First-principles data

At the rMS-RPBEl level, the (100) surface of MgTiIrPt (I-4m2) (10.3 Å film) shows a work function of 4.32 eV.

At the r²SCAN level, a (112̄0) slab of In₅N₂As₂Sb (No. 160) (4.0 Å film) shows a mean distance to the nearest neighbour of 2.303 Å, a distance between the film's outermost nuclei of 3.568 Å and a shortest distance between two atoms of 2.075 Å.

According to r²SCAN+rVV10, SrCuCrAs₂ (No. 119) has a net magnetic moment of 0.60 μB per atom.

According to HSE06, a (100) slab of In₂MnTeO₈ (No. 65) (9.9 Å film) has a largest spin moment on one atom of 2.802 μB.

At the r²SCAN level, a (110) slab of Cu₅Al₄ (No. 139) (5.6 Å film) (remark: doubtful: the k-mesh, or the interpolation on it, may be too coarse) shows a work function of 4.37 eV.

According to r²SCAN, the As_Ge defect in FeAlGe (No. 107) (1 in 9) has a substitution energy of 0.21 eV.

According to EAM (force field), FeCoPd₄Ni₅ (No. 8) has a shear modulus (Hill average) of 48.21 GPa, a Young's modulus (Hill average) of 131.0 GPa, a highest zone-centre vibration of the computed cell of 254.8 cm⁻¹, an energy of mixing from Co2Pd4Ni5 and Fe2Pd4Ni5 in the C2/m structure of -0.332 meV/atom, a Poisson's ratio (Hill average) of 0.359 and a longitudinal speed of sound in a polycrystal of 4.683 km/s.

At the SevenNet-l3i5 (machine-learned potential) level, MgLaPd₂Ge₂ (No. 164) shows a formation energy of -0.78 eV per atom.

At the r²SCAN+SOC level, a (001) slab of La₂GaTe (No. 63) (4.4 Å film) shows a work function of 2.48 eV.

According to PBEsol, the Bi_Sn defect (next to 2 Ge and 2 Sn) in ordered Sn₀.₄Ge₀.₆ (No. 5) (1 in 12) has a substitution energy of 0.71 eV.

According to PET-MAD-S 1.6 (machine-learned potential), Y3AlSe2 (Immm) has a lowest optical phonon at the zone centre (negative if imaginary) of 89.64 cm⁻¹.

At the PBEsol level, WCo₃Al₂ (No. 123) shows a density of states within about 0.2 eV of the Fermi level of 0.470 states/eV per atom.

According to optPBE-vdW, the Cs_Ba defect in BaIrGe (No. 198) (1 in 8) has a density of states within about 0.4 eV of the Fermi level of 0.625 states/eV per atom.

At the r²SCAN+rVV10 level, Hf₂Ru (No. 123) (remark: doubtful: it includes the strain energy of another functional's geometry) shows a formation energy of -0.55 eV per atom.

At the r²SCAN+SOC level, the Cl_Se defect (6-fold site) in YSc₆Se₈ (No. 139) (1 in 16) shows a density of states within about 0.4 eV of the Fermi level of 0.429 states/eV per atom.

According to SevenNet-l3i5 (machine-learned potential), a neutral Pd vacancy (site 2 of 4) in HfPd9Bi2 (P4/mmm) (24-atom cell, from the pure elements) has a formation energy of 0.69 eV.

At the r²SCAN level, ordered RbAl₀.₅Ga₀.₅Se₁.₅S₀.₅ (No. 1) shows a transverse speed of sound in a polycrystal of 1.484 km/s and an elastic Debye temperature of 156.3 K.

At the PET-OMat-S (machine-learned potential) level, Fe5As4 (Imm2) shows a bulk modulus of 129 GPa.

According to r²SCAN+D3(BJ), PtTa₂Se₆ (No. 12) has a density of states within about 0.2 eV of the Fermi level of 0.153 states/eV per atom.

According to PBEsol, the (101) surface of LaPd4Sn2 (I4/mcm) (5.8 Å film) has a surface energy of 1.20 J/m².

According to OFR2, the Mg_Ag defect in MoPd₉Ag₂ (No. 123) (1 in 4) has a substitution energy of -1.71 eV.

At the MS-B86bl level, a (110) slab of La₂ScAg (No. 99) (20.1 Å film) shows a density of states within about 0.2 eV of the Fermi level of 1.288 states/eV per atom.

At the r²SCAN+SOC level, LiLuTe₂ (No. 166) (remark: doubtful: it includes the strain energy of another functional's geometry) shows a formation energy of -1.45 eV per atom.

According to PBEsol, Rh₆Bi₃Te₈Se (No. 1) (middle pair) (remark: doubtful: the reference from which the result counts may be unsound) has an interaction energy of the pair (negative for attraction) of 0.102 eV.